Computed values

formula; functional; work of interfacial separation [J m-2]; shortest interfacial contact distance [Å]; work function difference (film minus the substrate) [eV]
Ru(0001) [P6₃/mmc] covered by Pt₂Te₃(0001) [R3̄m]; r²SCAN+rVV10; 2.01; 2.57; -0.447